First-principles data

When C₂I₂O₂Os [P-1, No. 2] is calculated with DD-r2SCANH with spin-orbit coupling, the calculated band gap is 4.07 eV.
When SrO₂ (strontium peroxide) [P3₁21, No. 152] is calculated with r2SCAN, the formation enthalpy is -2.02 eV per atom. Measurements on SrO2 (tetragonal, I4/mmm) find a formation enthalpy of -633.5 kJ/mol (298 K).
When N₂TiW [P6₃/mmc, No. 194] is calculated with r2SCAN, the formation enthalpy is -0.97 eV per atom.
We ran r2SCAN on Co₂Ru [Cmcm, No. 63] and found that its ρ is 10.42 g/cm3, its E_coh is 5.06 eV per atom and its density of states at the Fermi level is 1.026 per eV per atom.
When Ca₂Mn₂O₅ [Pbam, No. 55] is calculated with r2SCAN+U, the ρ is 4.35 g/cm3 and the energy relative to the most stable decomposition products is 33 meV/atom.
When AlCuMgS₄Zn [I-4, No. 82] is calculated with r2SCAN, the atomic volume is 19.7 A^3/atom.
When the (111) Cu₆GeIn surface [P4/mmm, No. 123] is calculated with r2SCAN, the surface energy is 1.14 J/m2.
We ran HSE06 on Al4SnO8 [P-1] and found that its calculated smallest direct gap is 4.81 eV.
When Fe₂O₅Y [Cmc2₁, No. 36] is calculated with r2SCAN+U, the ρ is 4.47 g/cm3 and the energy relative to the most stable decomposition products is 161 meV/atom.
When the (100) Ca₂Ga₃LaO₁₄Si₂Zr surface [C2, No. 5] (against: SiC) is calculated with r2SCAN, the E_vac − E_VBM (semilocal DFT) is 7.50 eV and the semi-local DFT electron affinity (EA) is 2.68 eV.
When Ga₁₁O₁₈Zr [Cm, No. 8] is calculated with r2SCAN, the formation enthalpy is -2.16 eV per atom.
We ran r2SCAN on AlGa₂Sc [P-3m1, No. 164] and found that its formation enthalpy is -0.51 eV per atom.